{"compound": "NaMn2S4", "space_group": "#10", "method": "r2SCAN", "cell volume per atom [Å^3/atom]": 20.0}